Computed values

formula  space group  method  magnetic moment [μB/atom]
TiSiN₂  Pmma  r2SCAN meta-GGA  0.00